Simulation summary

Formula	Case	Method	Remark	Result
MoSi$_2$(112) surface reaction MoF$_5$* → MoF$_4$* + F* (tetragonal structure, Si-terminated slab, 14.5 at./nm² of preadsorbed F)	1.24 nm² cell	harmonic transition-state theory on r²SCAN+rVV10//rev-vdW-DF2	the same calculation in rev-vdW-DF2 missed its lab check on clean surfaces' barriers; the layer has a lower arrangement that the search missed; the surface itself rearranges; counts from the reactant's rearranged layer; the top may be too high, as its layer is in a higher form than the reactant's; may include a further rebuilding of the surface; may be too fast, as any rise to the separated fragments isn't counted	log10 of the reaction probability per collision from the gas (300 °C, if the layer doesn't block it) -7.1
(CH3)2NNH2* → N(CH3)2* + NH2* on NH-precovered Ru(0001) (9.8 NH/nm²)	surface cell area 1.02 nm²	harmonic transition-state theory on r²SCAN+rVV10//rev-vdW-DF2	the same calculation in rev-vdW-DF2 missed its lab check on clean surfaces' barriers; the layer rearranges into a higher form than its reference, and a lower one may exist; any barrier to entering the layer is left out; may be too fast, as any rise to the separated fragments isn't counted	log10 of the reaction probability per collision from the gas (300 °C, if the layer doesn't block it) -4.4
the reaction CH3OH* → CH3O* + H* on Ir(211) precovered with 12.8 F per nm²	1.09 nm² cell	harmonic transition-state theory on optB88-vdW//rev-vdW-DF2	the same calculation in rev-vdW-DF2 missed its lab check on clean surfaces' barriers; the barrier may be far too high, as the path may not begin at the reactant's lowest pose; any barrier to entering the layer is left out	log10 of the reaction probability per collision from the gas (300 °C, if the layer doesn't block it) -5.3
H$_2$O(ads) → OH(ads) + H(ads) on Mo(110) at a Cl precoverage of 5.3 nm⁻²	1.12 nm² cell	harmonic transition-state theory on RPBE//rev-vdW-DF2	any barrier to entering the layer is left out	log10 of the reaction probability per collision from the gas (300 °C, if the layer doesn't block it) -9.4
reaction Ni(iPr-dad)2* → Ni(iPr-dad)* + iPr-dad* on Ni/Si-terminated NiSi(111) precovered with 2.6 H per nm²	1.54 nm² cell, iPr-dad: 1,4-diisopropyl-1,4-diazabutadiene	harmonic transition-state theory on r²SCAN+rVV10//rev-vdW-DF2	the same calculation in rev-vdW-DF2 missed its lab check on clean surfaces' barriers; the layer rearranges into a higher form than its reference, and a lower one may exist; any barrier to entering the layer is left out; DFT didn't follow the whole path; the saddle is mainly another motion than the bond's breaking; may be too fast, as any rise to the separated fragments isn't counted	log10 of the reaction probability per collision from the gas (300 °C, if the layer doesn't block it) -2.4
surface reaction Rh(acac)3(ads) → Rh(acac)2(ads) + acac(ads) on Rh(111) at an initial B coverage of 23.5 nm⁻²	1.57 nm² cell, acac: acetylacetonate	harmonic transition-state theory on rev-vdW-DF2	this method missed its lab check on clean surfaces' barriers; the layer has a lower arrangement that the search missed; the surface itself rearranges; the search may have missed a lower arrangement of the layer; DFT didn't follow the whole path; may be too fast, as any rise to the separated fragments isn't counted	log10 of the reaction probability per collision from the gas (300 °C) -2.3